1. ordered Al₀.₂₅Ga₀.₇₅P₀.₂₅Sb₀.₆₂₅As₀.₁₂₅ [#8]: hybrid DFT (HSE06) (remark: doubtful: it includes the strain energy of another functional's geometry) enthalpy of formation -0.30 eV/atom
2. C₄H₇I₂NS₂ [#9]: hybrid DFT (HSE06) theoretical E_g^dir 3.252 eV
3. Rb₂TlPO₄ [#44]: DFT (PBEsol) volume 18.7 Å3/atom
4. NbRuCoGa [#216]: DFT (r2SCAN) net spin moment 0.25 Bohr magnetons per atom